Computed values

Q: What does SCAN give for 2H-SiC (P63mc) (started as wurtzite) (remark: doubtful: it includes the strain energy of another functional's geometry)?
A: The energy relative to the P3m1 structure is 4.71 meV/atom.